At the r2SCAN level, TiMoCo (space group Ima2, orthorhombic) shows a D(E) averaged from about 0.2 eV below to about 0.2 eV above E_F of 0.968 states/eV per atom. According to revTPSS, a sheet of rhombohedral BiI3 (space group R-3) (2 layers) has a harmonic mean of the directional hole effective masses of 3.295 m_e. According to MACE-MPA-0 (machine-learned potential), Si5GeSn4 (space group Cm) has a formation energy of 0.1 eV per atom. According to PET-OMat-S (machine-learned potential), the (010) surface of PdNiSi2 (space group P21/m) (6.8 Å film) has a surface energy γ of 1.4 J m-2. According to LDA, an ordered Mg0.5Zn0.5O(010) slab (space group Pmc2_1, orthorhombic) (film thickness 11.4 Å) has an E_vac − E_VBM of 6.7 eV. At the PBE level, Ag3Cd (space group P6_3/mmc, hexagonal) (remark: doubtful: it includes the strain energy of another functional's geometry) shows a formation energy of 0.0 eV per atom. At the HSE06 level, a sheet of GeAsSe (space group Pnna, orthorhombic) (2-layer stack) shows a calculated E_g of 2.4 eV. At the AM05 level, a Si-on-Al substitution (Si_Al) in GaAlCO (space group P3m1, trigonal) (1 out of 9) (remark: doubtful: it includes the strain energy of another functional's geometry) shows a substitution energy E_sub of 1.6 eV. According to r2SCAN, B substituting for C in Ta3C2Si (space group P63/mmc) (25% B) has a D(E) averaged from about 0.4 eV below to about 0.4 eV above E_F of 0.358 states/eV per atom. At the PBEsol level, a BaMoS4(001) slab (space group I4_1/a, tetragonal) (film thickness 4.1 Å) shows a surface energy γ of 0.2 J m-2. According to PET-OMat-S+D3(BJ) (machine-learned potential), Ga3PAsSb (space group Imm2, orthorhombic) has an arithmetic mean of the Voigt and Reuss shear moduli of 36.02 GPa, a Young's modulus (Voigt–Reuss–Hill average) of 90.82 GPa, a Poisson's ratio (Hill) of 0.261, a Vickers hardness H_V from an empirical formula of 5.439 GPa, a polycrystalline P-wave velocity of 4.684 km/s and a polycrystalline transverse sound velocity of 2.665 km/s. According to r2SCAN, Hf4ZrCN4 (space group Imm2) has an atomic volume of 12 Å³ per atom. At the PBE+D3(BJ) level, a Si2CGe(11-20) slab (space group P3m1, trigonal) (film thickness 3.5 Å) shows a CBM depth below vacuum of 4.5 eV. At the PBEsol level, NbZrZn2 (space group Cmm2, orthorhombic) shows an atomic volume of 17 Å³ per atom. According to PET-OMat-S (machine-learned potential), W2PN3 (space group Cm, monoclinic) has a formation energy of -0.2 eV per atom. According to LDA, Tl2TiF6 (space group P-3m1, trigonal) has an atomic volume of 15 Å³ per atom. According to HSEsol, a neutral vacant Ta site (Va_Ta) in Ta2NbN3 (space group R32, rhombohedral) (24 atoms/cell) (remark: doubtful: the moment doesn't fit the electron count, so bands are partly filled on this k-mesh) has a calculated energy separation between the highest filled and lowest empty states of 0.000 eV, a total spin moment per cell of 0.748 μB and a largest local magnetic moment (spin contribution) of 0.114 μB. According to HSE06@PBE, the (11-20) surface of GaAlAs2 (space group P3m1) (6.1 Å film) has a calculated E_g of 1.6 eV. According to PBEsol, a neutral vacant Ta site (Va_Ta) (site 2 of 2) in HfTa2NbC4 (space group P2/m, monoclinic) (32 atoms/cell) has a D(E) averaged from about 0.4 eV below to about 0.4 eV above E_F of 0.266 states/eV per atom. At the PBEsol level, ε-Ti2N shows a D(E) averaged from about 0.2 eV below to about 0.2 eV above E_F of 0.485 states/eV per atom. According to r2SCAN, a Pb-on-P substitution (Pb_P) (site 1 of 2) in a sheet of AgP2BiS6 (1 out of 6) has a calculated widest gap in the density of states around E_F of 1.036 eV and a calculated energy separation between the highest filled and lowest empty states of 0.000 eV. According to PBEsol+D3, a sheet of 1T-SnSSe (2-layer stack) (remark: doubtful) has a CBM depth below vacuum of 5.9 eV. According to PET-OMat-S (machine-learned potential), neutral interstitial Ba (Ba_i) in cotunnite-type BaBr2 (supercell size: 24 atoms, chemical potential limit: Br-rich) has an E_form of 9.5 eV. According to revPBE, a monoclinic LaTaO4(001) slab (space group P2_1/c, monoclinic) (film thickness 3.8 Å) has a CBM depth below vacuum of 1.5 eV. According to PBE, a L10 PtZn(110) slab (space group P4/mmm, tetragonal) (film thickness 8.1 Å) has a surface energy γ of 1.5 J m-2. According to WC, a Hf2TiC3(010) slab (space group Immm, orthorhombic) (film thickness 9.0 Å) (remark: doubtful: it includes the strain energy of another functional's geometry) has a surface energy γ of 2.0 J m-2. At the PBE+D3(BJ) level, a sheet of HfPtSe2Te2 (space group Pm) (2 layers) (remark: doubtful) shows a work function φ of 5.0 eV. At the LDA level, Si3GeC2O2S2 (space group P1) (remark: doubtful) shows a CBM effective mass of 0.56 m_e. According to PW91, a L21 MnAu2Al(110) slab (film thickness 6.8 Å) (remark: doubtful: it includes the strain energy of another functional's geometry) has a surface energy γ of 1.2 J m-2. At the PBEsol level, a Cl-on-O substitution (Cl_O) (next to 1 Si) in HfSn2SiO8 (space group Cmmm, orthorhombic) (1 out of 16) shows a cell parameter a of 6.796 Å, a lattice parameter b of 6.463 Å, a c of 6.325 Å, a mean shortest interatomic distance from the doping site of 2.355 Å and a relative variation of the volume per atom of 4.528 %. At the PBE level, Ga3B2As4Sb (space group R3m, rhombohedral) shows an arithmetic mean of the Voigt and Reuss shear moduli of 45.89 GPa, a Young's modulus (Voigt–Reuss–Hill average) of 113.1 GPa, a single-crystal elastic constant C11 of 129.9 GPa, a single-crystal elastic constant C12 of 37.51 GPa, a single-crystal elastic constant C13 of 32.25 GPa and a single-crystal elastic constant C33 of 174.0 GPa. According to PET-OMat-S (machine-learned potential), CoZn (space group P-6m2) has an atomic volume of 12 Å³ per atom.